Simulation summary

r²SCAN+D3(BJ)-ATM predicts that KAsF$_{6}$ (11$\bar{2}$0) in R$\bar{3}$m, no. 166 (3.7 Å film) has a calculated smallest direct gap of 7.000 eV.

optB88-vdW predicts that LiC$_{2}$HO$_{2}$ in P$\bar{1}$, no. 2 has a calculated smallest direct gap of 3.221 eV.

HSE06 gives ZnBaOS (11$\bar{2}$0) in P3m1, no. 156 (6.0 Å film) a calculated smallest direct gap of 3.579 eV.

LDA gives the (010) surface of YSbS3 in P21/m (12.2 Å film) a calculated smallest direct gap of 1.453 eV.

HSE06 gives the (100) surface of RbLiCl2 in Cmcm (10.2 Å film) a calculated smallest direct gap of 5.858 eV.

LDA predicts that K2Pb2Ge2O7 in P-3 has a calculated smallest direct gap of 3.228 eV.

HSE06 gives Hg$_{2}$Cd$_{3}$S$_{4}$Te in Imm2, no. 44 a calculated smallest direct gap of 0.714 eV.

HISS predicts that Ba2SrCl6 in Immm has a calculated smallest direct gap of 7.395 eV.